r2SCAN+U gives the (010) facet of orthorhombic MnCuPO₄ (space group Cmcm) (on: cation) an E_ads (H₂O, metal/metalloid ion site) of -1.19 eV, an E_ads (NH₃, metal/metalloid ion site) of -1.21 eV and a ΔΔE_ads(H₂O − NH₃) at a metal/metalloid ion site of 0.02 eV. r2SCAN meta-GGA predicts that the (111) facet of cubic copper(I) perrhenate (space group Fd3̄m) (on: cation) has an E_ads (H₂O, metal/metalloid ion site) of -0.33 eV, an E_ads (NH₃, metal/metalloid ion site) of -0.51 eV and a ΔΔE_ads(H₂O − NH₃) at a metal/metalloid ion site of 0.18 eV. r2SCAN meta-GGA predicts that the (103̄) facet of monoclinic W₂IrGaY₂O₁₂ (space group P2₁) (on: cation) has an E_ads (H₂O, metal/metalloid ion site) of -1.93 eV, an E_ads (NH₃, metal/metalloid ion site) of -2.54 eV and a ΔΔE_ads(H₂O − NH₃) at a metal/metalloid ion site of 0.62 eV. r2SCAN+U predicts that the (010) facet of orthorhombic VCuO₃ (space group Imma) (on: cation) has an E_ads (H₂O, metal/metalloid ion site) of -1.14 eV, an E_ads (NH₃, metal/metalloid ion site) of -1.52 eV and a ΔΔE_ads(H₂O − NH₃) at a metal/metalloid ion site of 0.38 eV. r2SCAN meta-GGA predicts that the (0001) surface of LiCdAl3Si3O12 (space group P-3) (on: cation) has an E_ads (H₂O, metal/metalloid ion site) of -1.03 eV, an E_ads (NH₃, metal/metalloid ion site) of -1.27 eV and a ΔΔE_ads(H₂O − NH₃) at a metal/metalloid ion site of 0.24 eV. r2SCAN meta-GGA predicts that the (110) facet of tetragonal CrCoMgO₄ (space group P4₁22) has an E_ads (H₂O, metal/metalloid ion site) of -0.90 eV, an E_ads (CO, metal/metalloid ion site) of -1.09 eV and a ΔΔE_ads(CO − H₂O) at a metal/metalloid ion site of -0.19 eV. r2SCAN+U predicts that the (001) facet of triclinic Mo₃Ca₂O₈ (space group P1̄) has an E_ads (H₂O, metal/metalloid ion site) of -1.12 eV, an E_ads (NH₃, metal/metalloid ion site) of -1.05 eV and a ΔΔE_ads(H₂O − NH₃) at a metal/metalloid ion site of -0.07 eV. r2SCAN meta-GGA gives the (101̄4) facet of rhombohedral CaTiB₂O₆ (space group R3̄) (on: cation) (remark: with the H2O split) an E_ads (H₂O, metal/metalloid ion site) of -1.18 eV and a ΔΔE_ads(H₂O − NH₃) at a metal/metalloid ion site of 0.02 eV. r2SCAN meta-GGA gives the (110) surface of CaNiSi2O6 (space group C2/c) (on: cation) (remark: with the H2O split) an E_ads (H₂O, metal/metalloid ion site) of -2.03 eV. r2SCAN+U gives the (310) facet of tetragonal Ti₄O₅ (space group I4/m) (on: cation) an E_ads (H₂O, metal/metalloid ion site) of -0.79 eV, an E_ads (NH₃, metal/metalloid ion site) of -0.92 eV and a ΔΔE_ads(H₂O − NH₃) at a metal/metalloid ion site of 0.13 eV. r2SCAN meta-GGA gives the (010) facet of orthorhombic tantalum pentoxide (space group Pnma) (on: cation) (remark: with the H2O split) an E_ads (H₂O, metal/metalloid ion site) of -1.08 eV and a ΔΔE_ads(H₂O − NH₃) at a metal/metalloid ion site of 0.23 eV. r2SCAN+U gives the (001) surface of Cd2CoTeO6 (space group P21/c) (on: cation) an E_ads (H₂O, metal/metalloid ion site) of -1.13 eV, an E_ads (NH₃, metal/metalloid ion site) of -1.21 eV and a ΔΔE_ads(H₂O − NH₃) at a metal/metalloid ion site of 0.08 eV.